First-principles data

formula	symmetry	functional	result
Ta6MnGa2	P-62m	DFT (r2SCAN)	Ga quadrupolar coupling magnitude 28.6 MHz; frequency of the uppermost Ga NQR line 14.3 MHz
thallium strontium calcium bromide Tl2SrCaBr6	R3, no. 146	r2SCAN+rVV10	Ca quadrupolar coupling magnitude 0.426 MHz; frequency of the uppermost Ca NQR line 0.091 MHz